Mg2H2GeO5 (Imm2, No. 44), applied [010]–[001] shear of +4.5% / GGA-PBEsol (remark: doubtful: the cell may not be fully relaxed) / calculated smallest direct gap: 3.870 eV